DFT results

formula; system; method; remark; E(+2/0) − E_V, with E_V of Ge [eV]
a regular Ge-Ge bond with added 2 H near the interface of GeO2 on Ge(001); 1.1 Å into the Ge from interface 1; HSE; "one site in one model; the passivant doesn't stay bonded at the defect; its depth differs with its charge; this method missed its lab check"; 0.19